Simulation summary

Y8As3Te4Se (space group R-3m), neutral Se interstitial, 32-atom cell
functional: r²SCAN
density of states within about 0.4 eV of the Fermi level: 0.348 states/eV per atom

Y2Sc2CSb2 (space group I4/mmm)
functional: LDA
density of states within about 0.4 eV of the Fermi level: 0.717 states/eV per atom

MgZr3Pd12 (space group P4/mmm)
functional: optB86b-vdW
density of states within about 0.4 eV of the Fermi level: 0.400 states/eV per atom

Pt7Ag (space group Fm-3m)
functional: TM
density of states within about 0.4 eV of the Fermi level: 1.179 states/eV per atom